Calculations on H_i in cadmium zinc telluride (Cd4ZnTe5) (R3m, rhombohedral) with r2SCAN+rVV10 with HSE06 band edges yield a zero-phonon transition energy for electron capture by the q = 0 defect of 1.05 eV, a relaxation energy for electron capture in charge state 0 of 0.59 eV, a mean phonon energy E_ph for capture of an electron by the 0 charge state of 17 meV, a Huang–Rhys factor (lower bound) for electron capture in the 0 charge state of 35.5, a classical barrier for nonradiative electron capture in the 0 charge state of 0.09 eV and a luminescence peak if a centre of charge 0 captures an electron radiatively of 0.46 eV.